Simulation summary

According to transition-state theory on r²SCAN+rVV10, the reaction O-H* + MoO2Br2 → O-MoO2Br* + HBr at a full inhibitor layer of bis(dimethylamino)dimethylsilane (bound by SiMe2(NMe2)2 + H* → SiC4H12N* + C2H7N; 1.8 per nm²), less one molecule per cell, on amorphous Al2O3 surface bearing 7.2 OH groups per nm² (1.11 nm² cell, gas at 10 Pa) (remark: not checked against measurements; one patch of a glass that a learned potential made; the slab has a lower form; with estimated vibrations) has a log10 of the site-normalised net rate (s⁻¹) at 250 °C, parallel reactions not considered of 4.1, a log10 of the site-normalised net rate (s⁻¹) at 400 °C, parallel reactions not considered of 4.0 and a log10 of the site-normalised net rate (s⁻¹) at 550 °C, parallel reactions not considered of 3.6.
According to transition-state theory on optB88-vdW//r²SCAN+rVV10, the reaction F* + HfCl4 → Cl* + HfFCl3 on amorphous Si3N4 surface with 4.3 F atoms and 4.3 NH groups per nm² (1.16 nm² cell, gas at 10 Pa) (remark: r2SCAN+rVV10 missed its lab check on sticking probabilities; its edge-sharing tetrahedra may be unusually reactive; one patch of a glass that a learned potential made; the slab has a lower form) has a log10 of the site-normalised net rate (s⁻¹) at 150 °C, parallel reactions not considered of -3.5, a log10 of the site-normalised net rate (s⁻¹) at 250 °C, parallel reactions not considered of -3.0, a log10 of the site-normalised net rate (s⁻¹) at 350 °C, parallel reactions not considered of -2.6 and a log10 of the site-normalised net rate (s⁻¹) at 450 °C, parallel reactions not considered of -2.4.
According to transition-state theory on r²SCAN+rVV10, the reaction O-H* + MoF6 → O-MoF5* + HF at a full inhibitor layer of trimethoxy(propyl)silane (bound by Si(nPr)(OMe)3 + H* → SiC5H13O2* + CH4O; 2.8 per nm²) on amorphous SiO2 surface bearing 4.1 OH groups per nm² (1.45 nm² cell, gas at 10 Pa) (remark: not checked against measurements; one patch of a glass that a learned potential made; the slab has a lower form; with estimated vibrations) has a log10 of the site-normalised net rate (s⁻¹) at 250 °C, parallel reactions not considered of -16.5, a log10 of the site-normalised net rate (s⁻¹) at 400 °C, parallel reactions not considered of -12.7 and a log10 of the site-normalised net rate (s⁻¹) at 550 °C, parallel reactions not considered of -10.2.
At the transition-state theory on optB88-vdW//r²SCAN+rVV10 level, the reaction O-[C5H13O2Si]* + Hf(MeCp)2Me(OMe) → O-Hf(MeCp)2(OMe)* + [C5H13O2Si]Me* (Hf(MeCp)2Me(OMe) = methoxo(methyl)bis(methylcyclopentadienyl)hafnium) at a full inhibitor layer of trimethoxy(propyl)silane (bound by Si(nPr)(OMe)3 + H* → SiC5H13O2* + CH4O; 2.5 per nm²), less one molecule per cell, on amorphous HfO2 surface bearing 6.7 OH groups per nm² (1.19 nm² cell, gas at 10 Pa) (remark: not checked against measurements; a spectator ligand has slipped on or left its metal; an unconfirmed saddle; one patch of a glass that a learned potential made; the product can fall back, so it assumes a further step that takes 1 s; with estimated vibrations) shows a log10 of the site-normalised net rate (s⁻¹) at 150 °C, parallel reactions not considered of -15.6, a log10 of the site-normalised net rate (s⁻¹) at 250 °C, parallel reactions not considered of -15.2 and a log10 of the site-normalised net rate (s⁻¹) at 350 °C, parallel reactions not considered of -15.6.
At the transition-state theory on r²SCAN+rVV10 level, the reaction O-H* + MoO2Cl2 → O-MoO2Cl* + HCl at a full inhibitor layer of trimethoxy(propyl)silane (bound by Si(nPr)(OMe)3 + H* → SiC5H13O2* + CH4O; 2.0 per nm²), less one molecule per cell, on amorphous TiO2 surface bearing 4.1 OH groups per nm² (1.46 nm² cell, gas at 10 Pa) (remark: not checked against measurements; one patch of a glass that a learned potential made; with estimated vibrations) shows a log10 of the site-normalised net rate (s⁻¹) at 250 °C, parallel reactions not considered of 1.7, a log10 of the site-normalised net rate (s⁻¹) at 400 °C, parallel reactions not considered of 1.1 and a log10 of the site-normalised net rate (s⁻¹) at 550 °C, parallel reactions not considered of 0.8.
According to transition-state theory on r²SCAN+rVV10, the reaction RuCp2 → C10H9Ru* + H* (by C-H scission, with the H going to the surface's N; RuCp2 = bis(cyclopentadienyl)ruthenium) at a full inhibitor layer of acetylacetone (enol) (bound by Hacac → C5H7O2* + ½ H2; 3.4 per nm²), less one molecule per cell, on bare TiN(100) surface (1.78 nm² cell, gas at 10 Pa) (remark: not checked against measurements; the product can fall back, so it assumes a further step that takes 1 s; with estimated vibrations) has a log10 of the site-normalised net rate (s⁻¹) at 150 °C, parallel reactions not considered of -26.3, a log10 of the site-normalised net rate (s⁻¹) at 250 °C, parallel reactions not considered of -23.6 and a log10 of the site-normalised net rate (s⁻¹) at 350 °C, parallel reactions not considered of -21.7.
According to transition-state theory on optB88-vdW//r²SCAN+rVV10, the reaction Hf(MeCp)2Me(OMe) → Hf(MeCp)2(OMe)* + Me* (Hf(MeCp)2Me(OMe) = methoxo(methyl)bis(methylcyclopentadienyl)hafnium) on a-WO3 with 4.1 OH/nm² (W native oxide model) (1.46 nm² cell, gas at 10 Pa) (remark: r2SCAN+rVV10 missed its lab check on sticking probabilities; a lower path may exist; one patch of a glass that a learned potential made; with estimated vibrations) has a log10 of the site-normalised net rate (s⁻¹) at 150 °C, parallel reactions not considered of -3.6, a log10 of the site-normalised net rate (s⁻¹) at 250 °C, parallel reactions not considered of -3.6, a log10 of the site-normalised net rate (s⁻¹) at 350 °C, parallel reactions not considered of -3.7 and a log10 of the site-normalised net rate (s⁻¹) at 450 °C, parallel reactions not considered of -4.1.
At the transition-state theory on optB88-vdW//r²SCAN+rVV10 level, the reaction MoCp2H2 → MoH(C5H5)2* + H* (MoCp2H2 = bis(cyclopentadienyl)dihydridomolybdenum) at a full inhibitor layer of bis(dimethylamino)dimethylsilane (bound by SiMe2(NMe2)2 → SiC4H12N* + C2H6N*; 1.3 per nm²) on clean (110) facet of W (1.48 nm² cell, gas at 10 Pa) (remark: not checked against measurements; assumes that the H is carried off; from a constrained structure, not a true saddle; the inhibitors move aside, over an unknown barrier; the top may be a constrained point on the way into the layer; with estimated vibrations) shows a log10 of the site-normalised net rate (s⁻¹) at 150 °C, parallel reactions not considered of -19.5, a log10 of the site-normalised net rate (s⁻¹) at 250 °C, parallel reactions not considered of -15.9 and a log10 of the site-normalised net rate (s⁻¹) at 350 °C, parallel reactions not considered of -13.5.
According to transition-state theory on rev-vdW-DF2//r²SCAN+rVV10, the reaction [I]* + Ru(EtCp)2 → EtCp* + [I]Ru(EtCp) (Ru(EtCp)2 = bis(ethylcyclopentadienyl)ruthenium) at a full inhibitor layer of iodoethane (bound by EtI → C2H4* + I* + ½ H2; 2.5 per nm²) on clean (0001) facet of Ru (1.57 nm² cell, gas at 10 Pa) (remark: not checked against measurements; from a constrained structure, not a true saddle; with estimated vibrations) has a log10 of the site-normalised net rate (s⁻¹) at 150 °C, parallel reactions not considered of -34.9, a log10 of the site-normalised net rate (s⁻¹) at 250 °C, parallel reactions not considered of -27.7 and a log10 of the site-normalised net rate (s⁻¹) at 350 °C, parallel reactions not considered of -22.8.
According to transition-state theory on rev-vdW-DF2//r²SCAN+rVV10, the reaction SiH3Cl → SiH3* + Cl* on bare Ge(100), with buckled dimers (p(2×2)) (1.28 nm² cell, gas at 10 Pa) (remark: this method missed its lab check on sticking probabilities; a by-product's leaving isn't counted; a lower path may exist; the product can fall back, so it assumes a further step that takes 1 s) has a log10 of the site-normalised net rate (s⁻¹) at 150 °C, parallel reactions not considered of 0.5, a log10 of the site-normalised net rate (s⁻¹) at 250 °C, parallel reactions not considered of -1.2, a log10 of the site-normalised net rate (s⁻¹) at 350 °C, parallel reactions not considered of -2.7 and a log10 of the site-normalised net rate (s⁻¹) at 450 °C, parallel reactions not considered of -3.8.
At the transition-state theory on r²SCAN+rVV10 level, the reaction Mo(CO)6 → Mo(CO)5* + CO* at a full inhibitor layer of CF3COOH (bound by CF3COOH → C2OF3* + O* + ½ H2; 3.9 per nm²) on clean (110) facet of Mo (1.54 nm² cell, gas at 10 Pa) (remark: not checked against measurements; from a constrained structure, not a true saddle; the product can fall back, so it assumes a further step that takes 1 s; with estimated vibrations) shows a log10 of the site-normalised net rate (s⁻¹) at 150 °C, parallel reactions not considered of -14.5, a log10 of the site-normalised net rate (s⁻¹) at 250 °C, parallel reactions not considered of -14.7 and a log10 of the site-normalised net rate (s⁻¹) at 350 °C, parallel reactions not considered of -14.7.
According to transition-state theory on rev-vdW-DF2//r²SCAN+rVV10, the reaction [C4H10O3P]H* + Ru(EtCp)2 → [C4H10O3P]Ru(EtCp)* + EtCpH (Ru(EtCp)2 = bis(ethylcyclopentadienyl)ruthenium) at a full inhibitor layer of butylphosphonic acid (bound by BuPO3H2 + OH* → PC4H10O3* + H2O; 4.5 per nm²), less one molecule per cell, on hydroxylated monoclinic ZrO2(-111), with 4.5 bridging OH per nm² (1.33 nm² cell, gas at 10 Pa) (remark: not checked against measurements; from a constrained structure, not a true saddle; the reference layer relaxed to a lower form; with estimated vibrations) has a log10 of the site-normalised net rate (s⁻¹) at 150 °C, parallel reactions not considered of -25.9, a log10 of the site-normalised net rate (s⁻¹) at 250 °C, parallel reactions not considered of -21.3 and a log10 of the site-normalised net rate (s⁻¹) at 350 °C, parallel reactions not considered of -18.2.
At the transition-state theory on r²SCAN+rVV10 level, the reaction Si-H* + SnCl4 → Si-Cl* + SnHCl3 on H/Si(100)-(2×1) at one H per dimer atom (1.18 nm² cell, gas at 10 Pa) (remark: this method missed its lab check on sticking probabilities) shows a log10 of the site-normalised net rate (s⁻¹) at 150 °C, parallel reactions not considered of -7.9, a log10 of the site-normalised net rate (s⁻¹) at 250 °C, parallel reactions not considered of -6.4, a log10 of the site-normalised net rate (s⁻¹) at 350 °C, parallel reactions not considered of -5.3 and a log10 of the site-normalised net rate (s⁻¹) at 450 °C, parallel reactions not considered of -4.5.
At the transition-state theory on rev-vdW-DF2//r²SCAN+rVV10 level, the reaction MoCl5 → MoCl4* + Cl* at a full inhibitor layer of bis(dimethylamino)dimethylsilane (bound by SiMe2(NMe2)2 → SiC6H17N2* + ½ H2; 0.7 per nm²) on clean (0001) facet of Co (1.47 nm² cell, gas at 10 Pa) (remark: not checked against measurements; its electronic state is in doubt; other bonds change too; with estimated vibrations) shows a log10 of the site-normalised net rate (s⁻¹) at 250 °C, parallel reactions not considered of 4.1, a log10 of the site-normalised net rate (s⁻¹) at 400 °C, parallel reactions not considered of 4.1 and a log10 of the site-normalised net rate (s⁻¹) at 550 °C, parallel reactions not considered of 4.0.
At the transition-state theory on optB88-vdW//r²SCAN+rVV10 level, the reaction HfCp2Cl2 → Hf(C5H5)2Cl* + Cl* (HfCp2Cl2 = dichlorobis(cyclopentadienyl)hafnium) on amorphous MoO3 with an OH density of 4.1 nm⁻², as a model of native Mo oxide (1.46 nm² cell, gas at 10 Pa) (remark: r2SCAN+rVV10 missed its lab check on sticking probabilities; a higher saddle may lie on the way; no saddle was found; one patch of a glass that a learned potential made; the product can fall back, so it assumes a further step that takes 1 s; with estimated vibrations) shows a log10 of the site-normalised net rate (s⁻¹) at 150 °C, parallel reactions not considered of 1.8, a log10 of the site-normalised net rate (s⁻¹) at 250 °C, parallel reactions not considered of -1.3, a log10 of the site-normalised net rate (s⁻¹) at 350 °C, parallel reactions not considered of -3.4 and a log10 of the site-normalised net rate (s⁻¹) at 450 °C, parallel reactions not considered of -4.9.
According to transition-state theory on optB88-vdW//r²SCAN+rVV10, the reaction [C5H7O2]* + Ru(tmm)(CO)3 → [C5H7O2]Ru(tmm)(CO)2* + CO (Ru(tmm)(CO)3 = tricarbonyl(trimethylenemethane)ruthenium) at a full inhibitor layer of acetylacetone (enol) (bound by Hacac + OH* → C5H7O2* + H2O; 2.8 per nm²), less one molecule per cell, on Cu2O(100) with 5.6 bridging OH per nm² (a model of copper's native oxide) (1.43 nm² cell, gas at 10 Pa) (remark: not checked against measurements; an unconfirmed saddle; the separated products may be too high; with estimated vibrations) has a log10 of the site-normalised net rate (s⁻¹) at 150 °C, parallel reactions not considered of -18.7, a log10 of the site-normalised net rate (s⁻¹) at 250 °C, parallel reactions not considered of -15.4 and a log10 of the site-normalised net rate (s⁻¹) at 350 °C, parallel reactions not considered of -13.1.